Simulation summary

r2SCAN+rVV10 gives Ag11Cd6HfSn5MoTe12Se12 (P1) (remark: the magnetic order is undecided) a largest atomic moment of 0.65 μB, a magnetisation of 0.01 T and a lead of parallel spins over the best other order of 0.0 meV per magnetic atom.
r2SCAN+U predicts that LiNi4O8 (C2/m) (remark: the magnetic order is undecided) has a largest atomic moment of 0.96 μB, a magnetisation of 0.09 T and a lead of parallel spins over the best other order of 1 meV per magnetic atom.
r²SCAN gives Sr2La3Ge3 (P63/mcm) a largest atomic moment of 0.07 μB, a magnetisation of 0.00 T and a size of the spin polarisation at Fermi level of 0.00 %.
r²SCAN gives Mn7As8 (Fm-3m) a largest atomic moment of 3.86 μB, a magnetisation of 1.07 T, a size of the spin polarisation at Fermi level of 60 % and a lead of parallel spins over the best other order of 39 meV per magnetic atom.
r2SCAN+U predicts that CoCrO3 (R-3) has a largest atomic moment of 2.36 μB, a magnetisation of 0.00 T and a lead of parallel spins over the best other order of -49 meV per magnetic atom.
r²SCAN gives Mn3CoN (Pm-3m) a largest atomic moment of 3.11 μB, a magnetisation of 2.38 T, a size of the spin polarisation at Fermi level of 36 % and a lead of parallel spins over the best other order of 19 meV per magnetic atom.
r²SCAN gives MnNb35N18 (Cm) a largest atomic moment of 3.39 μB, a magnetisation of 0.00 T, a size of the spin polarisation at Fermi level of 0.00 % and a lead of parallel spins over the best other order of -7 meV per magnetic atom.
r²SCAN gives BaSr2Fe2N4 (Pnnm) a largest atomic moment of 1.74 μB, a magnetisation of 0.00 T and a lead of parallel spins over the best other order of -292.9 meV per magnetic atom.
r2SCAN+rVV10 predicts that Bi31CmO16Se32 (P4mm) has a largest atomic moment of 6.68 μB, a magnetisation of 0.04 T and a lead of parallel spins over the best other order of 1 meV per magnetic atom.
HSE06 predicts that NaAg3O4 (Pm-3n) has a largest atomic moment of 0.08 μB and a magnetisation of 0.06 T.
r2SCAN+U gives Ti3VO8 (C222) (remark: the magnetic order is undecided) a largest atomic moment of 0.78 μB, a magnetisation of 0.08 T and a lead of parallel spins over the best other order of 0.0 meV per magnetic atom.
r²SCAN predicts that Ag11V12O36 (Cm) (remark: the magnetic order is undecided) has a largest atomic moment of 0.31 μB and a lead of parallel spins over the best other order of -3 meV per magnetic atom.